With MS0, we obtain for PbCd4Se2Te3 in I-4m2 an average electron effective mass of 0.19 m_0.

With HISS, we obtain for SiH2Br2 in C2/c, monoclinic an average electron effective mass of 0.77 m_0.

Calculations on Zn5CdSe2Te4 in P3m1, trigonal (on the lattice of MgZn5Se2Te4) with SCAN yield an average electron effective mass of 0.11 m_0.

With non-SCC DFTB+LJ (tight binding), we obtain for C4H12Si in Pnma, orthorhombic (at 4 GPa) (remark: doubtful) an average electron effective mass of 6.84 m_0.

Calculations on GaS in R-3m, rhombohedral (+2% biaxial strain in the (10-10) plane) with HSE06+D3 yield an average electron effective mass of 0.53 m_0.

With WC, we obtain for zinc-blende BP in F-43m an average electron effective mass of 0.30 m_0. As measured, it has an electron mass of 0.67 m_e (zincblende, 300 K).

With DFT-HSE06, we obtain for R-Nb2O5 in C2/m, monoclinic (+2.4% uniaxial strain along [001]) an average electron effective mass of 0.74 m_0. In experiments on unstrained Nb2O5 (phase not stated), the electron mass is 3 m_e (density-of-states).

With DFT-PBEsol, we obtain for Mg5CaSe6 in C2/m, monoclinic (+1.6% biaxial strain in the (100) plane) an average electron effective mass of 0.34 m_0.

With mBJ, we obtain for C2H6Zn in P21/c an average electron effective mass of 1.20 m_0.

Calculations on CO2 in Pa-3 (at 1.5 GPa) with rev-vdW-DF2 yield an average electron effective mass of 0.74 m_0.

Calculations on Ca3Al3Si2NbO14 in P321, trigonal with TASK (remark: doubtful) yield an average electron effective mass of 3.54 m_0.

With SG4, we obtain for cubic SrSnO3 in Pm-3m (+1.5% biaxial strain in the (111) plane) an average electron effective mass of 0.18 m_0.

With r2SCAN+D3(BJ), we obtain for C10H20MgO12 in P-1, triclinic (at 0.5 GPa) an average electron effective mass of 2.03 m_0.

Calculations on CSe2 in Pnma with rev-vdW-DF2 yield an average electron effective mass of 1.21 m_0.

With DFT-HSE06, we obtain for In2YAgI6 in R3, rhombohedral (remark: doubtful: the cell's symmetry or starting geometry may have kept it from a lower structure) an average electron effective mass of 0.71 m_0.

With mBEEF, we obtain for Sr4AsBr5 in C2/m, monoclinic an average electron effective mass of 0.55 m_0.